DFT (PBE) run on orthorhombic HfTaNbC3 (010) (space group Imm2), 9.0 Å thin film (remark: doubtful: it includes the strain energy of another functional's geometry) finished: surface energy = 1.52 J/m²
DFT (PBE) run on tetragonal Li2MgBi (space group P4/mmm) finished: elastic constant C33 = 55.47 GPa, elastic constant C44 = 21.41 GPa, Poisson's ratio (Hill average) = 0.180, longitudinal speed of sound in a polycrystal = 3.665 km/s, transverse speed of sound in a polycrystal = 2.289 km/s, elastic Debye temperature = 270.9 K
SevenNet-l3i5 (machine-learned potential) run on rhombohedral magnesium germanium nitride (MgGeN2) (space group R-3m), C_{N} center, 1 out of 14 finished: substitution energy = 2.44 eV
PBE+D3(BJ) run on Bi2SSeTe (space group R3m), sheet, 2 layers (remark: doubtful) finished: ionization energy = 5.79 eV
MACE-MPA-0 (machine-learned potential) run on CrB-type niobium monoboride (001) (space group Cmcm), 4.8 Å thin film finished: surface energy = 3.06 J/m²
r2SCAN meta-GGA run on tetragonal LaBC (space group I4mm), Ba_{La} center, 1 out of 8 finished: lattice constant a = 4.099 Å, lattice constant c = 6.950 Å, mean distance from the doped site to its 10 nearest neighbours = 3.070 Å, change in volume per atom = 2.279 %
DFT (PBE) run on zinc-blende GaAs (space group F-43m), neutral As-on-Ga antisite, 54-atom cell finished: mean outward shift of the defect site's first shell of neighbours = 0.105 Å, largest shift of a host atom = 0.105 Å
DFT (PBEsol) run on B1 titanium monocarbide, B_{C} center, 1 out of 27 finished: density of states within about 0.4 eV of the Fermi level = 0.168 states/eV per atom
DFT-LDA run on tetragonal Ga2S2Te (space group I4_1md), Sn_{Ga} center, 1 out of 12 finished: calculated widest gap near the Fermi level = 0.660 eV, calculated gap between filled and empty levels = 0.045 eV
HSE06 hybrid DFT run on ordered ZrSTe0.25Se0.75, 2D sheet (remark: doubtful) finished: electron affinity = 4.84 eV
DFT (PBEsol) run on orthorhombic ordered InSe0.5S0.5 (space group Pmn2_1) finished: mean electronic relative permittivity = 12.15, long-wavelength refractive index (mean over directions) = 3.486
DFT-LDA run on ZrSn3Se3S5 (space group P1) (remark: doubtful: the gap is so narrow that the bands may be inverted) finished: electron effective mass = 0.50 electron masses
DFT (PBEsol) run on trigonal HfPt2S6 (space group P-31m), 2D sheet, 2-layer slab finished: electron effective mass = 0.90 electron masses
DFT-LDA run on Ta4MoS10 (space group Cm), sheet, 2 layers finished: density of states within about 0.2 eV of the Fermi level = 0.504 states/eV per atom
MACE-MPA-0+D3(BJ) (machine-learned potential) run on half-Heusler titanium cobalt antimonide (space group F-43m) finished: volume = 16.4 Å³ per atom
r2SCAN meta-GGA run on orthorhombic CoNiGe2 (space group Pmc2_1), Fe_{Co} center, +2% biaxial strain in the (100) plane (indexed on the ordered cell), 25% Fe doping finished: density of states within about 0.4 eV of the Fermi level = 0.395 states/eV per atom, spin polarisation near the Fermi level = -21.47 %, net spin moment of the cell = 2.995 μB, largest spin moment on one atom = 1.665 μB
DFT-LDA run on tetragonal LaCu2Ge2 (space group I4/mmm) finished: density of states within about 0.4 eV of the Fermi level = 0.269 states/eV per atom
PBE+D3(BJ) run on Al2PAs (space group R3m), (11-20) surface, 3.9 Å film (remark: doubtful: it includes the strain energy of another functional's geometry) finished: surface energy = 0.92 J/m²
r²SCAN+D3(BJ) run on MoTeSe (space group C2/m), sheet, 2 layers finished: hole mass (harmonic mean over directions) = 3.182 m_e
r2SCAN meta-GGA run on SnPtSe2S2, sheet finished: calculated band gap = 1.47 eV
RPBE+U run on ZrTiO4 (space group P2/c), V substituting for Zr, 1 in 6 finished: net spin moment of the cell = 1 μB, largest spin moment on one atom = 1.023 μB
DFT (PBE) run on orthorhombic ordered Sn0.5Si0.5O2 (010) (space group Cmmm), 12.9 Å thin film finished: electron affinity = 5.68 eV
PET-OMat-S (machine-learned potential) run on TiSi (space group Cmmm) finished: volume = 14.6 Å³ per atom
DFT-LDA run on orthorhombic ordered InBr0.5I0.5 (space group Amm2) finished: lowest optical phonon at the zone centre (negative if imaginary) = 14.27 cm⁻¹